Simulation summary

quartz-type GeO₂, Y–Y complex (Y_Ge–Y_Ge), charge 0, atom: Y with 7 O at 2.10 to 3.02 Å, part of the defect
functional: r2SCAN ΔSCF
remark: such values missed their lab check, which had only other elements
Y 3d core-level binding energy shift relative to substitutional Y on the Ge site in charge state -1: 2.03 eV
initial-state contribution to the Y 3d core-level shift relative to substitutional Y on the Ge site in charge state -1: 2.14 eV
core-hole screening contribution to the Y 3d binding-energy shift with respect to substitutional Y_Ge with charge -1: -0.11 eV

wurtzite AlN (space group P63mc), Ge on Al's site next to Y on Al's site, charge +1, atom: Y with 5 N at 2.14 to 2.90 Å, part of the defect
functional: r2SCAN ΔSCF
remark: such values missed their lab check, which had only other elements
Y 3d core-level binding energy shift relative to substitutional Y on the Al site in charge state 0: 0.57 eV
initial-state contribution to the Y 3d core-level shift relative to substitutional Y on the Al site in charge state 0: 0.57 eV
core-hole screening contribution to the Y 3d binding-energy shift with respect to substitutional Y_Al with charge 0: 0.00 eV

ordered Hf₀.₅Zr₀.₅O₂ (space group Pc, No. 7), F–Y complex (F_O–Y_Hf), polar orthorhombic phase, Hf and Zr in alternate (001) planes, charge 0, on the O site with 2 Hf at 2.04 to 2.13 Å and 1 Zr at 2.17 Å, atom: Y with 1 F at 2.20 Å and 6 O at 2.20 to 2.33 Å, part of the defect
functional: r2SCAN ΔSCF
remark: such values missed their lab check, which had only other elements
Y 3d core-level binding energy shift relative to substitutional Y on the Hf site in charge state -1: 0.43 eV
initial-state contribution to the Y 3d core-level shift relative to substitutional Y on the Hf site in charge state -1: 0.39 eV
core-hole screening contribution to the Y 3d binding-energy shift with respect to substitutional Y_Hf with charge -1: 0.04 eV

α-Al2O3 (space group R-3c), Ge on Al's site next to Y on Al's site, charge +1, atom: Y with 9 O at 2.05 to 2.99 Å, part of the defect
functional: r2SCAN ΔSCF
remark: such values missed their lab check, which had only other elements
Y 3d core-level binding energy shift relative to substitutional Y on the Al site in charge state 0: 0.54 eV
initial-state contribution to the Y 3d core-level shift relative to substitutional Y on the Al site in charge state 0: 0.58 eV
core-hole screening contribution to the Y 3d binding-energy shift with respect to substitutional Y_Al with charge 0: -0.04 eV